Computed values

When an ordered alloy with Ge on 1 of 8 Ga sites in GaAs in F-43m (neutral Ga7GeAs8 cell of symmetry F-43m, in shear on (111) along [11-2], other stresses relaxed) is calculated with r2SCAN, the Ga-As bond length (most elongated bond of this type) under a shear strain of 0% is 2.462 Å, the Ga-As bond length (most elongated bond of this type) under a shear strain of 1.4% is 2.464 Å, the Ga-As bond length (most elongated bond of this type) under a shear strain of 3.5% is 2.469 Å, the Ga-As bond length (most elongated bond of this type) under a shear strain of 7% is 2.478 Å, the Ga-As bond length (most elongated bond of this type) under a shear strain of 10.5% is 2.487 Å and the Ga-As bond length (most elongated bond of this type) under a shear strain of 14% is 2.496 Å.